[r2SCAN+rVV10] Hf12HgTl2Pb4B6Bi3 (space group Pmm2): heat of formation = -0.5 eV per atom